Computed values

Formula & Symmetry & Case & Theory & Remark & Result & experiment \\
\hline
Ti$_2$RuO$_6$ & Pmn2$_1$ & - & r2SCAN+U & - & net magnetic moment μ 0.0 μB per atom & - \\
HgReCl$_6$ & P$\bar{3}$1c & (0001) surface & r2SCAN+rVV10 & - & γ$_{surf}$ 0.1 J/m^2 & - \\
Ta$_4$Ni$_3$PtB$_4$ & Pm & (101) surface, non-spin-polarized & r2SCAN & - & γ$_{surf}$ 3.4 J/m^2 & - \\
Cu4MgO5 & C2/c & - & r2SCAN & - & net magnetic moment μ 0.0 μB per atom & - \\
Au$_2$VSb & C2/m & - & r2SCAN+rVV10 & the magnetic order is undecided & maximum local magnetic moment 1.98 Bohr magnetons; magnetization 0.00 T; abs((N_↑ − N_↓)/(N_↑ + N_↓)) at E$_F$ 0.00 % & - \\
WZn$_3$As$_4$ & P$\bar{1}$ & - & r2SCAN+rVV10 & - & mass density 7.64 g/cm^3; decomposition energy (negative if stable) 110 meV atom⁻¹; E$_{coh}$ 3.28 eV per atom; N(E$_F$) 0.19 per eV per atom & - \\
CrIrSi2 & Pmn21 & - & r2SCAN & - & net magnetic moment μ 0.0 μB per atom & - \\
Pd9Pt6Cu17 & Fm-3m & - & r2SCAN & - & bulk modulus B$_0$ 189 GPa & - \\
Fe12Co2P7 & P-6 & - & r2SCAN & - & maximum local magnetic moment 2.43 Bohr magnetons; magnetization 1.02 T; abs((N_↑ − N_↓)/(N_↑ + N_↓)) at E$_F$ 58 %; E(lowest non-FM order) − E(FM) 20 meV per magnetic atom & - \\
CdGa$_2$Te$_4$ & R$\bar{3}$m & - & optB86b-vdW & - & E$_f$ -0.2 eV per atom & - \\
Co$_{12}$Pt$_4$N$_3$ & I4/mmm & - & r2SCAN & - & atomic volume 11 Å^3/atom & - \\
Au$_2$AlP$_3$S$_{12}$ & P$\bar{4}$2m & - & DD-RSH-CAM with spin-orbit coupling & - & theoretical electronic band gap 2.7 eV & - \\
CuMoO$_4$ & Pnma & - & r2SCAN+U+rVV10 & - & mass density 4.77 g/cm^3; decomposition energy (negative if stable) 33 meV atom⁻¹ & - \\
LaVS$_4$ & P1 & - & r2SCAN+rVV10 & - & mass density 4.01 g/cm^3; decomposition energy (negative if stable) 63 meV atom⁻¹; E$_{coh}$ 5.14 eV per atom; N(E$_F$) 0.09 per eV per atom & - \\
NaCa$_6$Ni$_3$O$_{12}$ & R32 & - & r2SCAN & - & E$_f$ -2.3 eV per atom & - \\
MgScAlS4 & P4122 & no spin & r2SCAN+rVV10 & - & atomic volume 20 Å^3/atom & - \\
AgZn2InSe4 & R3m & - & r2SCAN+rVV10 & - & atomic volume 22 Å^3/atom & - \\
Rb$_2$TlBi$_2$F$_{10}$ & Pmmm & - & r2SCAN & - & modulus of elasticity in shear 25 GPa; E 66 GPa & - \\
monoclinic PbCrO$_4$ & - & - & HSE06 & - & theoretical electronic band gap 3.0 eV & band gap = 2.3 eV \\
ZnFeO$_2$ & P$\bar{4}$m2 & - & r2SCAN+U & - & maximum local magnetic moment 3.30 Bohr magnetons; magnetization 0.00 T; E(lowest non-FM order) − E(FM) -96 meV per magnetic atom & - \\
Fe$_4$Co$_4$C & I4/mmm & - & r2SCAN & - & self-consistent anisotropy field B$_a$ at the r2SCAN level 0.2 T; self-consistent r2SCAN magnetic hardness parameter 0.19; theoretical limit of the maximum energy product (self-consistent r2SCAN) 262 kJ/m³; r²SCAN-calculated μ_0M_s 2.20 T & - \\
Ir2Si3 & Pmn21 & - & r2SCAN & - & mass density 10.53 g/cm^3; decomposition energy (negative if stable) 114 meV atom⁻¹; E$_{coh}$ 6.22 eV per atom; N(E$_F$) 0.25 per eV per atom & - \\
Ba$_3$SrCu$_2$Se$_4$ & P3 & - & r2SCAN & - & atomic volume 30 Å^3/atom & - \\
HgZn$_3$Se$_4$ & I$\bar{4}$2m & (102) surface & r2SCAN+rVV10 & - & γ$_{surf}$ 0.5 J/m^2 & - \\
TlVF$_3$ & P6$_3$/mmc & - & r2SCAN & - & E$_f$ -2.6 eV per atom & - \\
MnNb$_2$O$_3$ & P4/mmm & - & SCAN & - & atomic volume 12 Å^3/atom & - \\
WNF & P3 & - & r2SCAN & - & mass density 10.10 g/cm^3; decomposition energy (negative if stable) 112 meV atom⁻¹; E$_{coh}$ 5.87 eV per atom; N(E$_F$) 0.01 per eV per atom & - \\
Ba2MnAuTe2F3 & P-3m1 & - & r2SCAN+rVV10 & - & net magnetic moment μ 0.0 μB per atom & - \\
PtSnF7 & C2 & - & r2SCAN+rVV10 & - & atomic volume 14 Å^3/atom & - \\
KBa$_4$B$_3$N$_6$ & Im$\bar{3}$m & (100) surface & r2SCAN & - & ionisation energy 1.6 eV & - \\
Sb$_2$Te$_3$ & R$\bar{3}$m & start: HSE06 & G0W0@HSE06 with spin-orbit coupling & - & G0W0 class margin 0.06 eV; E$_{inv}$ (G0W0, negative for inverted bands) -0.06 eV & - \\
BaRh$_2$Si$_2$ & I4/mmm & - & the RPA on formation and cohesion (on r2SCAN's orbitals) & - & E$_f$ (RPA) -0.82 eV per atom; cohesive energy in the random-phase approximation 5.22 eV per atom & - \\